| Crystal | Space group | Case | Functional | Volume [Å^3/atom] |
|---|---|---|---|---|
| Nb2SiC | P6_3/mmc, no. 194 | under biaxial strain of +1% in the (0001) plane | PBEsol | 14 |
| cubic K3ScF6 | Fm-3m, no. 225 | - | HSE06 | 18 |
| ordered PtS0.6Se1.2Te0.2 | P3m1, no. 156 | under biaxial strain of +2.25% in the (0001) plane | r2SCAN+D3(BJ) | 20 |
| RbLiCuAs | P21/m | - | SevenNet-l3i5 (machine-learned potential) | 26 |